Simulation summary

| Formula | Space group | Case | Method | Result |
|---|---|---|---|---|
| IrNiSi4 | R-3m | - | DFT (PBE) | density of states N(E) averaged over approximately EF ± 0.2 eV 0.238 states/eV per atom |
| monoclinic GaAl2N3 | No. 8 | Cm chemical order, 44% hetero-pairs | PET-MAD-S 1.6 (machine-learned potential) | energy relative to the Cm ordering with 50% unlike pairs 1.108 meV/atom |